First-principles data

We ran HSE on beta-Si3N4 (P63/m) and found that its theoretical direct gap E_g^dir is 6.01 eV. As measured, Si3N4 (γ, spinel, Fd-3m) has a band gap of 5.05 eV (direct).
When MgBi4O9 (P2/c) is calculated with Boltzmann equation in r2SCAN, the mean relative phonon linewidth at 300 K (r2SCAN) is 10.3 %.